With SevenNet-0+D3(BJ) (machine-learned potential), we obtain for GaAgSeS (Pmm2, no. 25) (superlattice, 1/1 stacking) a bulk modulus B_0 of 58 GPa.
With DFT (PBEsol), we obtain for post-perovskite calcium iridate (remark: doubtful) a formation energy from the elements of -1.8 eV per atom.